Simulation summary

ScGa6AlN8 (space group P-42m) by PBEsol -> electron effective mass m* 0.23 m0
La2Al2Se3S (space group Pm) by PBEsol -> electron effective mass m* 0.36 m0